Computed values

Formula; Case; Functional; Remark; Result
free-standing HfO2 slab (parent phase: monoclinic P21/c, orientation: (011), cation layers: 8); 2 N substituted for 3 O, 1× per 37 Å² surface cell on each side; r2SCAN+rVV10; "the same calculation in HSE06 missed its lab check; the k-mesh can miss a band edge"; ionisation energy from the bulk band edge (mean of both faces) 5.96 eV
free-standing ZrO2 slab (parent phase: monoclinic P21/c, orientation: (001), cation layers: 6); clean surface, 2×1 supercell; HSE06 on r2SCAN+rVV10 geometries; "not checked against measurements; the k-mesh can miss a band edge"; "ionization energy averaged over both surfaces 8.86 eV; mean electron affinity of the two faces 3.49 eV; calculated E_gap (counting any surface states) 5.37 eV"